Computed values

Crystal  Space group  System  Method  Remark  Configurational energy (Pm ordering taken as zero) [meV per atom]
ordered MoS₀.₅Se₁.₅  P1̄, No. 2  -  HSE06  doubtful: it includes the strain energy of another functional's geometry  -0.368
ordered ZnS₀.₅Se₀.₅  Pmn2₁, No. 31  -  r2SCAN  -  -1.933
SnCrRbSe₄  P1, No. 1  P1 order with 67% unlike pairs  LDA+U  doubtful: it includes the strain energy of another functional's geometry  1.459
ordered Mo₀.₂₅W₀.₇₅Te₂  Cm, No. 8  -  optB88-vdW  doubtful: it includes the strain energy of another functional's geometry  -1.056